DFT results

crystal; space group; case; functional; remark; result; measured
Cu7In6; R-3m, no. 166; Hg on the In site (Hg_In) (16-fold site), site fraction 1/24; r²SCAN; -; ΔE_sub 0.19 eV; -
double perovskite Ba2ScSbO6; -; Sn on the Sb site (Sn_Sb), site fraction 1/4; HSE06; doubtful: it includes the strain energy of another functional's geometry; ΔE_sub 2.51 eV; -
Pd3Ag2Al; C2/m, no. 12; neutral vacancy on the Ag sublattice (V_Ag) (site 2 of 3), 36-atom supercell, elemental reference states; LDA; doubtful: it includes the strain energy of another functional's geometry; defect formation energy 1.31 eV; -
Mg2SiO4 (magnesium orthosilicate); Fddd, no. 70; (001) surface, 13.5 Å thick film; HISS; -; calculated minimum direct band gap 6.061 eV; bulk Mg2SiO4 (forsterite, Pnma): band gap = 8.8 eV
Ta2RuN3; P-62m, no. 189; -; PBEsol; -; volume 10.9 Å³/atom; -
Sr2NbN3; C2/c, no. 15; Ta on the Nb site (Ta_Nb), site fraction 1/4; LDA; doubtful: it includes the strain energy of another functional's geometry; ΔE_sub -0.62 eV; -
MgAu2Bi; P4/mmm, no. 123; (110) surface, 9.7 Å thick film; HSE12s; doubtful: it includes the strain energy of another functional's geometry; surface energy per unit area 0.56 J/m²; -
Ag7Cu2; C2/m; -; r²SCAN; -; density of states within about 0.4 eV of the Fermi energy 0.271 states/eV per atom; -